{"compound": "RuI3", "space_group": "P63/mcm, hexagonal", "system": "[0001]–[1-100] shear strain: +1.5%", "method": "HSE06+D3(BJ)", "remark": "doubtful: the cells may be in different spin or electronic states, so their differences needn't come from the stated change", "density of states within about 0.2 eV of the Fermi energy [states/eV per atom]": 0.160}
{"compound": "TaTiRu2", "space_group": "Pmma, orthorhombic", "method": "AM05", "density of states within about 0.2 eV of the Fermi energy [states/eV per atom]": 0.628}
{"compound": "MoRhCoCu", "space_group": "F-43m", "method": "DFT (r2SCAN)", "remark": "not the ground state", "density of states within about 0.2 eV of the Fermi energy [states/eV per atom]": 0.746, "avg. Fermi velocity vF [10⁵ m/s]": 2.396, "spin polarization near the Fermi level [%]": 61.52, "GH [GPa]": 36.21, "Hill-averaged Young's modulus [GPa]": 103.1, "elastic stiffness c11 [GPa]": 231.0}
{"compound": "Pt3Al", "space_group": "Pm-3m, cubic", "system": "-2% biaxial strain parallel to (111)", "method": "DFT (LDA)", "density of states within about 0.2 eV of the Fermi energy [states/eV per atom]": 0.644, "avg. Fermi velocity vF [10⁵ m/s]": 3.906}
{"compound": "MnSn2", "space_group": "I4/mcm, tetragonal", "system": "+2.4% strain applied along the [001] axis", "method": "SCAN", "density of states within about 0.2 eV of the Fermi energy [states/eV per atom]": 0.476, "spin polarization near the Fermi level [%]": -13.19, "largest local spin magnetic moment μ_spin [μ_B]": 2.740, "measured": "unstrained MnSn2 (CuAl2 (C16) type, I4/mcm): ordered moment = 2.36 μB (for Mn, 77 K, neutron diffraction)"}
{"compound": "Ti4MoRh3", "space_group": "P4/mmm", "method": "DFT (r2SCAN)", "density of states within about 0.2 eV of the Fermi energy [states/eV per atom]": 0.826}
{"compound": "NiNb", "space_group": "Pm-3m, cubic", "method": "DFT (PBEsol)", "density of states within about 0.2 eV of the Fermi energy [states/eV per atom]": 1.425, "avg. Fermi velocity vF [10⁵ m/s]": 3.441}
{"compound": "AuCd-type NbPt", "system": "[010]–[001] shear strain: +1.2%", "method": "DFT (r2SCAN)", "density of states within about 0.2 eV of the Fermi energy [states/eV per atom]": 0.826, "avg. Fermi velocity vF [10⁵ m/s]": 4.198, "energy relative to the unstrained structure [meV atom⁻¹]": 0.515, "shearing stress (τ) [GPa]": 0.836}
{"compound": "InTe2", "space_group": "P-3m1, trigonal", "system": "+1% biaxial strain parallel to (10-10)", "method": "HSEsol", "density of states within about 0.2 eV of the Fermi energy [states/eV per atom]": 0.516, "avg. Fermi velocity vF [10⁵ m/s]": 8.083}
{"compound": "MoMn3", "space_group": "Cmcm, orthorhombic", "method": "DFT (r2SCAN)", "density of states within about 0.2 eV of the Fermi energy [states/eV per atom]": 0.765, "spin polarization near the Fermi level [%]": 67.47, "largest local spin magnetic moment μ_spin [μ_B]": 3.241}
{"compound": "Mo2Co", "space_group": "I4/mcm, tetragonal", "method": "BEEF-vdW", "density of states within about 0.2 eV of the Fermi energy [states/eV per atom]": 1.123}
{"compound": "ZrPd5Ga", "space_group": "P4/mmm, tetragonal", "system": "+2% strain along [001], no Poisson relaxation", "method": "HISS", "density of states within about 0.2 eV of the Fermi energy [states/eV per atom]": 0.142, "energy relative to the unstrained structure [meV atom⁻¹]": 4.795, "uniaxial stress (tension positive) [GPa]": 4.545}
{"compound": "Ti3GaC", "space_group": "Pm-3m, cubic", "system": "under biaxial strain of +3% in the (001) plane, other dimensions fixed", "method": "r2SCAN-L", "density of states within about 0.2 eV of the Fermi energy [states/eV per atom]": 0.707, "energy relative to the unstrained structure [meV atom⁻¹]": 27.71, "avg. in-plane stress (+ = tension) [GPa]": 10.24}
{"compound": "ZrNbSi2Bi2", "space_group": "P4mm", "method": "DFT (PBEsol)", "remark": "doubtful", "density of states within about 0.2 eV of the Fermi energy [states/eV per atom]": 0.296}
{"compound": "PtCuAl", "space_group": "Imma", "system": "at 10 GPa", "method": "LAK", "density of states within about 0.2 eV of the Fermi energy [states/eV per atom]": 0.346}
{"compound": "FeCo2PtN", "space_group": "P4/mmm, tetragonal", "system": "-2% biaxial strain parallel to (001)", "method": "DFT (LDA)", "density of states within about 0.2 eV of the Fermi energy [states/eV per atom]": 0.988, "spin polarization near the Fermi level [%]": -37.17, "largest local spin magnetic moment μ_spin [μ_B]": 2.374, "energy relative to the unstrained structure [meV atom⁻¹]": 15.35, "avg. in-plane stress (+ = tension) [GPa]": -12.08}
{"compound": "NbMoS2Se2", "space_group": "R3m", "method": "DFT (LDA)", "density of states within about 0.2 eV of the Fermi energy [states/eV per atom]": 0.474}
{"compound": "HfTa", "space_group": "Pm-3m", "system": "-0.75% biaxial strain in the (001) plane", "method": "HSEsol", "density of states within about 0.2 eV of the Fermi energy [states/eV per atom]": 1.582, "avg. Fermi velocity vF [10⁵ m/s]": 4.792, "energy relative to the unstrained structure [meV atom⁻¹]": -2.457, "avg. in-plane stress (+ = tension) [GPa]": 0.911}
{"compound": "TaFeAgO6", "space_group": "P312, trigonal", "system": "constrained to the TaRuAgO6 lattice", "method": "DFT (PBEsol)", "density of states within about 0.2 eV of the Fermi energy [states/eV per atom]": 0.426, "spin polarization near the Fermi level [%]": 22.77, "largest local spin magnetic moment μ_spin [μ_B]": 2.179}
{"compound": "In4Se3", "space_group": "R-3m, rhombohedral", "method": "DFT (r2SCAN)", "remark": "doubtful", "density of states within about 0.2 eV of the Fermi energy [states/eV per atom]": 0.401}
{"compound": "Mo5Al2C3", "space_group": "R-3m, rhombohedral", "method": "DFT (PBEsol)", "density of states within about 0.2 eV of the Fermi energy [states/eV per atom]": 0.649}
{"compound": "LiLaPt2Al2", "space_group": "P-3m1, trigonal", "method": "hybrid DFT (HSE06)", "density of states within about 0.2 eV of the Fermi energy [states/eV per atom]": 0.597}
{"compound": "TaPd6Al", "space_group": "P4/mmm", "system": "-1% uniaxial strain along [001]", "method": "DFT (r2SCAN)", "density of states within about 0.2 eV of the Fermi energy [states/eV per atom]": 0.145, "energy relative to the unstrained structure [meV atom⁻¹]": 0.818, "uniaxial stress (tension positive) [GPa]": -1.690}
{"compound": "BaZnCu2P2", "space_group": "P-3m1, trigonal", "method": "OFR2", "density of states within about 0.2 eV of the Fermi energy [states/eV per atom]": 0.093}
{"compound": "CrTe2F", "space_group": "R-3m, rhombohedral", "method": "hybrid DFT (HSE06)", "density of states within about 0.2 eV of the Fermi energy [states/eV per atom]": 0.255, "spin polarization near the Fermi level [%]": 64.29, "largest local spin magnetic moment μ_spin [μ_B]": 3.278}
{"compound": "Mn2Ni2Au", "space_group": "P4/mbm, tetragonal", "method": "DFT (r2SCAN)", "density of states within about 0.2 eV of the Fermi energy [states/eV per atom]": 0.515, "spin polarization near the Fermi level [%]": -26.57, "largest local spin magnetic moment μ_spin [μ_B]": 3.692}
{"compound": "ordered Ge1.5Si1.5C", "space_group": "Pm, monoclinic", "system": "+1% biaxial strain parallel to (001)", "method": "hybrid DFT (HSE06)", "density of states within about 0.2 eV of the Fermi energy [states/eV per atom]": 0.067}
{"compound": "CsZrI3", "space_group": "P63/mmc, hexagonal", "system": "constrained to the CsTiI3 lattice", "method": "DFT (LDA)", "density of states within about 0.2 eV of the Fermi energy [states/eV per atom]": 0.610}
{"compound": "Ru4ZnGa5", "space_group": "P4/mmm", "method": "hybrid DFT (HSE06)", "density of states within about 0.2 eV of the Fermi energy [states/eV per atom]": 0.261, "elastic stiffness c11 [GPa]": 310.5, "elastic stiffness c12 [GPa]": 132.9, "elastic stiffness c13 [GPa]": 117.3, "elastic stiffness c33 [GPa]": 305.6}
{"compound": "LaPtPb2", "space_group": "P4/nmm, tetragonal", "method": "DFT (r2SCAN)", "density of states within about 0.2 eV of the Fermi energy [states/eV per atom]": 0.333}
{"compound": "PdAu2Al4", "space_group": "R-3m, rhombohedral", "method": "DFT (r2SCAN)", "density of states within about 0.2 eV of the Fermi energy [states/eV per atom]": 0.324}
{"compound": "MgLaCu2Sb2", "space_group": "P-3m1, trigonal", "method": "DFT (PBEsol)", "density of states within about 0.2 eV of the Fermi energy [states/eV per atom]": 0.357}